First-principles data

r²SCAN predicts that Si solute atom in the [001]-tilt Σ5 (210) symmetric grain boundary of bcc Mo (segregation site: most compressed Mo, boundary area per solute atom = 0.89 nm²) (remark: this method missed its lab check) has a segregation energy from substitutional solution in bulk molybdenum (negative when the solute is bound) of -0.51 eV.